DFT results

MS-PBEl run on 1T-silicon ditelluride, ε_biax = +1.2% in the (0001) plane finished: calculated energy band gap = 0.00 eV
rVV10 run on triclinic Ti4Al2O11 (space group P-1, triclinic) finished: calculated energy band gap = 2.51 eV
LDA run on orthorhombic ordered HgSe0.5Te0.5 (space group Pmmn, orthorhombic), using the Sn2SeTe cell parameters finished: calculated energy band gap = 0.00 eV
r2SCAN-L run on tetragonal Cu3RuTi4 (space group P4mm, tetragonal) finished: calculated energy band gap = 0.00 eV
LDA run on cinnabar-type mercury(II) selenide (space group P3221, trigonal), ε_biax = +1.5% in the (11-20) plane finished: calculated energy band gap = 0.40 eV [experimental value: unstrained HgSe (F-43m): band gap 0.0 eV (zero-gap material)]
HSE06 run on B4PAsSb2 (space group R3m) finished: calculated energy band gap = 1.07 eV
LC-ωPBE run on chalcopyrite zinc germanium diarsenide, ε_biax = +2.4% in the (110) plane finished: calculated energy band gap = 5.32 eV [experimental value: unstrained ZnGeAs2 (chalcopyrite, I-42d): band gap 1.15 eV (at Γ)]
QSGW run on cubic Li2NaP (space group Fm-3m, cubic) finished: calculated energy band gap = 2.97 eV
M06-HF run on orthorhombic ZnBa2O3 (space group Immm, orthorhombic), using the Sr2ZnO3 cell parameters finished: calculated energy band gap = 7.89 eV
HSE06 run on cubic Sr4As (space group Pm-3m, cubic), using the Ba4As cell parameters finished: calculated energy band gap = 0.00 eV
r2SCAN+SOC run on orthorhombic MgCa2AsSb (space group Cmc21, orthorhombic), 4 GPa finished: calculated energy band gap = 1.14 eV
HSE06 run on TiSi3C4 (space group P-4m2) finished: calculated energy band gap = 1.88 eV
r²SCAN run on Al5N2PAs2 (space group R3m), at 8 GPa finished: calculated energy band gap = 0.00 eV
PBEsol run on BaLa2O4 (space group Fd-3m) finished: calculated energy band gap = 3.46 eV
PBEsol+DMFT run on cubic InVF3 (space group Pm-3m, cubic) finished: calculated energy band gap = 2.90 eV
HSE06 run on brownmillerite In2Sr2O5 finished: calculated energy band gap = 2.32 eV